{"formula": "GaAs", "sg": "F-43m", "case": "in tension along [221], other stresses relaxed", "xc": "r2SCAN", "lateral strain ε_lat parallel to [1-10] at 1% axial extension [%]": -0.1, "lateral strain ε_lat parallel to [1-10] at 2.5% axial extension [%]": -0.2, "lateral strain ε_lat parallel to [1-10] at 5% axial extension [%]": -0.3, "lateral strain ε_lat parallel to [1-10] at 7.5% axial extension [%]": -0.3, "lateral strain ε_lat parallel to [1-10] at 10% axial extension [%]": -0.4, "lateral strain ε_lat parallel to [1-10] at 12.5% axial extension [%]": -0.3}